Computed values

With RPBE on r2SCAN geometries, we obtain for a PKA on the N sublattice of disilicon dinitride oxide (Si2N2O) (sinoite-type, c < b < a setting, 3-coordinated by Si, 200-atom cell, T = 0 K, PKA direction ~3° from [001], 63° from the closest bond direction, passing 0.2 Å from the N atom 4.8 Å ahead, one run, E_PKA = 61.6 eV) (remark: not checked against measurements) a potential energy over the perfect crystal's (at the trajectory's highest frame) of 43.53 eV.

With RPBE on r2SCAN geometries, we obtain for a PKA on the W sublattice of tungsten diselenide (WSe2) (2H phase, Se coordination 6, 150 atoms, 0 K, r2SCAN+rVV10 a and c, Miller-Bravais recoil direction [-0.32 1 -0.68 -0.47], 16° from the nearest bond, impact parameter 0.7 Å relative to the Se atom 2.4 Å ahead, one trajectory, recoil energy 29.7 eV) (remark: not checked against measurements) a potential energy over the perfect crystal's (at the trajectory's highest frame) of 22.05 eV.